DFT results

Pb2SiGe3 (space group P3m1) by PET-OMat-S (machine-learned potential) → bulk modulus B 43 GPa
cubic InGa₃Sb₄ (space group P4̄3m, No. 215) by SG4 → bulk modulus B 49 GPa